DFT results

At the PET-OMat-S (machine-learned potential) level, a neutral sulfur-on-platinum antisite defect (S_Pt) in PtSbS [P213, no. 198] (vs. pure elements, 24 atoms/cell) shows a ΔEf of 1.94 eV.
At the DFT (PBEsol) level, a neutral rubidium interstitial (Rb_i) in Rb3PtH5 [P4/mbm, no. 127] (vs. pure elements, 36 atoms/cell) shows a ΔEf of 1.49 eV.
According to hybrid DFT (HSE06), a neutral molybdenum-on-platinum antisite defect (Mo_Pt) in Mo2RhPt [P4/mmm, no. 123] (vs. pure elements, 32 atoms/cell) (remark: doubtful: it includes the strain energy of another functional's geometry) has a ΔEf of 1.75 eV.
According to DFT (r2SCAN), a neutral vacant gold site (Va_Au) in L21 ScAu2Al (vs. pure elements, 32 atoms/cell) has a ΔEf of 1.04 eV.